Calculated properties

1. B8 magnesium telluride, (10-10) surface plane, 14.5 Å thick layer: SevenNet-l3i5 (machine-learned potential) surface energy per unit area 0.29 J m-2
2. monoclinic palladium diphosphide (PdP2) (C2/c, No. 15), (100) surface plane, 8.8 Å thick layer: r²SCAN surface energy per unit area 1.11 J m-2
3. beta-nickel hydride, (001) surface plane, 11.2 Å thick layer: PBE surface energy per unit area 1.23 J m-2
4. trigonal Cd2ZnSeTe2 (P3m1, No. 156), (11-20) surface plane, 8.8 Å thick layer: PET-OMat-S (machine-learned potential) surface energy per unit area 0.20 J m-2
5. trigonal GaSc2N3 (P-3m1, No. 164), (10-10) surface plane, 8.2 Å thick layer: PBE surface energy per unit area 2.57 J m-2
6. orthorhombic magnesium silicon nitride, (010) surface plane, 16.2 Å thick layer: SCAN (remark: doubtful: it includes the strain energy of another functional's geometry) surface energy per unit area 2.16 J m-2
7. rhombohedral AgAl (R-3m, No. 166), (11-20) surface plane, 8.8 Å thick layer: EAM (force field) surface energy per unit area 1.12 J m-2
8. rhombohedral LiFe6Ge4 (R-3m, No. 166), (0001) surface plane, 6.4 Å thick layer: MACE-MPA-0 (machine-learned potential) surface energy per unit area 1.44 J m-2
9. monoclinic WMoC (P21/c, No. 14), (001) surface plane, 12.1 Å thick layer: PET-MAD-S 1.6 (machine-learned potential) surface energy per unit area 3.30 J m-2
10. orthorhombic NbIrSi (Pnma, No. 62), (001) surface plane, 3.6 Å thick layer: PBEsol surface energy per unit area 2.79 J m-2
11. rhombohedral HfNb2VC4 (R3m, No. 160), (11-20) surface plane, 6.3 Å thick layer: PBEsol (remark: doubtful: it includes the strain energy of another functional's geometry) surface energy per unit area 3.45 J m-2
12. LiSi2N3 (Cmc21), (110) surface, 13.7 Å film: LDA surface energy per unit area 1.99 J m-2
13. orthorhombic TiGeSi (Fdd2, No. 43), (100) surface plane, 7.3 Å thick layer: PBE (remark: doubtful: it includes the strain energy of another functional's geometry) surface energy per unit area 1.77 J m-2
14. monoclinic Cd2As3I (C2/c, No. 15), (001) surface plane, 15.6 Å thick layer: MACE-MPA-0 (machine-learned potential) surface energy per unit area 0.41 J m-2
15. monoclinic Ge2SiN4 (P21/m, No. 11), (010) surface plane, 6.0 Å thick layer: PET-MAD-S 1.6 (machine-learned potential) surface energy per unit area 2.41 J m-2
16. hcp aluminum (P63/mmc, No. 194), (11-20) surface plane, 21.5 Å thick layer: PBEsol (remark: doubtful: it includes the strain energy of another functional's geometry) surface energy per unit area 1.13 J m-2 [measured: Al (Fm-3m): mean surface energy = 1.08 J/m² (polycrystal)]